We ran r2SCAN+rVV10 on the (10-10) surface of GaAlAs2 (P3m1) and found that its surface energy σ is 0.81 J m⁻².
When Cu3Mg2SbO6 (R-3c, #167) is calculated with r2SCAN+rVV10, the heat of formation is -1.73 eV atom⁻¹.
When Mg3ZnSi3As6Se (R3) is calculated with r2SCANh, the optical dielectric constant is 8.02, the frequency of the softest optical mode at the Brillouin-zone center is 82 cm-1 and the highest optical phonon frequency for q → 0 including the nonanalytic term is 417 cm-1.
When Rb3MgTiBr9 (P3m1) is calculated with r2SCAN, the calculated E_P at the smallest direct gap is 0.00 eV.
We ran perturbation theory (r2SCAN) on AgCu2TaTe4 (P-42m) (temperature: 600, bands: hse06, carriers: electrons, doping: 19) and found that its ion-clamped dielectric constant passed to AMSET is 7.7.
We ran r2SCAN+rVV10 on As2SeS2 (Pnma, #62) and found that its average volume per atom is 27.0 A^3/atom.
When Ca3Ta2Si (P4/nmm, #129) is calculated with r2SCAN, the calculated bandgap is 0.00 eV.
When the (110) surface plane of ordered Ge0.75Si0.25O2 (Immm, #71) is calculated with r2SCAN, the surface energy σ is 1.20 J m⁻².
When SrWSiN4 (P6_3, #173) is calculated with r2SCAN, the electronic dielectric permittivity ε_el (r2SCAN meta-GGA) is 4.96.
When T1-Mo5Si3 is calculated with r2SCAN, the r2SCAN pairing gap variation over the Fermi surface, with spin-orbit correction if any is 40 %, the defect-free London length λ_L calculated with r2SCAN, including the spin-orbit correction if any is 70 nm, the ξ_0 (clean limit, r2SCAN + any SOC correction) is 259 nm, the electron–phonon coupling constant times mean square phonon energy is 299 meV² and the α²F-weighted log-average phonon energy from r2SCAN, including any correction for SOC is 22.0 meV.
We ran Boltzmann equation in r2SCAN, with Rb's mass set to 132.9 on Cs2RbBi2NbV2O12 (C2/c, #15) (temperature: 300, mass of: Rb, mass: 132.9) and found that its directionally averaged κ_L at 300 K from the r2SCAN phonon BTE with one element's mass altered is 0.87 W/(m K), its largest eigenvalue of κ_lat (r2SCAN, phonon BTE, T = 300 K, one element's mass altered) is 1.11 W/(m K), its κ_lat along the lowest-conductivity axis (T = 300 K, BTE, r²SCAN, mass of one atomic species changed) is 0.73 W/(m K), its κ_L,max/κ_L,min at 300 K (r²SCAN, BTE, mass of one element modified) is 1.52, its r2SCAN BTE isotope-pure κ_ph at T = 300 K, averaged over directions, with one element assigned a different mass is 0.87 W/(m K) and its r²SCAN BTE mode-averaged phonon linewidth normalized by frequency at 300 K with mass substitution on one element is 4.65 %.
We ran r2SCAN on Fe3GaTe2 (P6_3/mmc, #194) and found that its bulk elastic modulus is 33 GPa.